| compound | system | method | summed spin population Σρ(Al) [electrons] | summed spin population Σρ(Cl) [electrons] | summed spin population Σρ(O) [electrons] |
|---|---|---|---|---|---|
| α-Al₂O₃ | Cl–vacancy defect pair (Cl_{O}–V_{O}), q = 0, S = 1/2, approximately C1 symmetry | DD-PBE0 on HSE06 geometries | 0.71 | 0.02 | 0.27 |